Q: What does HSE give for a H_S center in zinc-blende ZnS?
A: The shortest H–Zn bond length, q = +1 is 1.80 Å, the displacement of H from the lattice site in charge state +1 is 0.67 Å, the shortest H–Zn bond length, q = -1 is 1.71 Å and the displacement of H from the lattice site in charge state -1 is 1.30 Å.